Calculated properties

compound  symmetry  method  result
SrLaZn4  P6/mmm  r2SCAN  average QTAIM charge of Sr 1.36 e; average QTAIM charge of La 1.30 e; average QTAIM charge of Zn -0.67 e
LaY3P4  Cmmm  r2SCAN  mean La Bader volume 21.1 Å3; mean Y Bader volume 15.4 Å3; mean P Bader volume 31.6 Å3
SrAu2O4  I41/a  r2SCAN  energy above the hull (EAH) 0.0 meV per atom; atomization energy per atom 4.10 eV/atom; mass per unit volume 9.22 g cm⁻³; formation energy E_f calculated with spin–orbit coupling (SOC) -1.271 eV/atom
Mg3NiIn  Pmma  r2SCAN  ε2^inter(3 eV) 11; ε2^inter(5 eV) 2.3